First-principles data

[r2SCAN] rock-salt MnN(110) (remark: on (110), O next to Mn, H to Mn and N): H2O dissociation barrier relative to the adsorbed molecule at the r2SCAN level = 0.14 eV, r²SCAN transition state energy for dissociative chemisorption of H2O = -0.54 eV
[r2SCAN] W2Si(211) [I4/mcm] (remark: on (211), next to W): H2O dissociation barrier relative to the adsorbed molecule at the r2SCAN level = 0.51 eV, r²SCAN transition state energy for dissociative chemisorption of H2O = -0.54 eV, final-state energy for H2O dissociation onto adjacent sites (r2SCAN) = -2.41 eV